Computed values

crystal  symmetry  functional  result
barium gold plutonium telluride (BaAuPuTe3)  No. 63  r2SCAN+rVV10  quadrupole coupling size (Au) 81.9 MHz; highest NQR line (Au) 44.9 MHz
intermetallic CaIr2Al2  No. 127  r²SCAN  quadrupole coupling size (Ir) 713 MHz; highest NQR line (Ir) 363 MHz
intermetallic Ni2Ir  No. 139  r²SCAN  quadrupole coupling size (Ir) 69.4 MHz; highest NQR line (Ir) 34.7 MHz
intermetallic LaAu2Al  No. 62  r²SCAN  quadrupole coupling size (Au) 260 MHz; highest NQR line (Au) 141 MHz
intermetallic Mg2IrCu  No. 123  r²SCAN  quadrupole coupling size (Ir) 138 MHz; highest NQR line (Ir) 68.9 MHz
sodium copper mercury chloride (Na2CuHgCl6)  No. 1  r2SCAN+U+rVV10  quadrupole coupling size (Hg) 372 MHz; highest NQR line (Hg) 186 MHz
intermetallic Zr4Ir  No. 87  r²SCAN  quadrupole coupling size (Ir) 195 MHz; highest NQR line (Ir) 97.6 MHz
potassium palladium uranium telluride (K2Pd2UTe4)  No. 12  r2SCAN+rVV10  quadrupole coupling size (Pd) 107 MHz; highest NQR line (Pd) 28.3 MHz
intermetallic NbIrGa  No. 187  r²SCAN  quadrupole coupling size (Ir) 233 MHz; highest NQR line (Ir) 117 MHz
intermetallic Pd2AuBi2  No. 71  r²SCAN  quadrupole coupling size (Au) 199 MHz; highest NQR line (Au) 99.4 MHz; field gradient's asymmetry (Bi) 0.11
PdAu2Sb4  C2/m  r²SCAN  quadrupole coupling size (Au) 117 MHz; highest NQR line (Au) 61.4 MHz
intermetallic BaSr2In  No. 99  r²SCAN  quadrupole coupling size (In) 137 MHz; highest NQR line (In) 22.8 MHz
magnesium iridium boride (MgIr4B4)  No. 137  r²SCAN  quadrupole coupling size (Ir) 141 MHz; highest NQR line (Ir) 80.6 MHz; field gradient's asymmetry (B) 0.45
intermetallic Ni2AuIn  No. 123  r²SCAN  quadrupole coupling size (Au) 149 MHz; highest NQR line (Au) 74.6 MHz
intermetallic Y4Ru2Au  No. 166  r²SCAN  quadrupole coupling size (Au) 11.3 MHz; highest NQR line (Au) 5.64 MHz
intermetallic Ta2VPt  No. 131  r²SCAN  quadrupole coupling size (V) 0.439 MHz; highest NQR line (V) 0.094 MHz; field gradient Vzz (Pt) -6.92 ×10²¹ V/m²; field gradient's asymmetry (Pt) 0.96